Computed values

With r2SCAN+SOC, we obtain for FrAgSnCl5F (space group P1) a CBM effective mass of 0.90 mₑ.